compound  space group  system  functional  result
CaCu3Si2  P6/mmm  -  vdW-DF-cx  density of states within about 0.2 eV of the Fermi level 0.361 states/eV per atom
tetragonal Pt3ReSi4Y2  P-4m2, no. 115  -  HSE06  energy of formation -1.11 eV/atom
HgCu8  I4/mmm  -  SevenNet-l3i5 (machine-learned potential)  lowest optical phonon at the zone centre (negative if imaginary) 81.84 cm⁻¹
hexagonal CsFeI3  P63/mmc, no. 194  in the ferromagnetic phase  PBEsol  lowest optical phonon at the zone centre (negative if imaginary) -114.8 cm⁻¹